First-principles data

1. FeTlO3 (R-3), +2.25% shear strain between [1-100] and [11-20]: PBEsol maximum site-projected spin moment 1.917 Bohr magnetons, strain-induced change in total energy 1.080 meV per atom, τ 1.117 GPa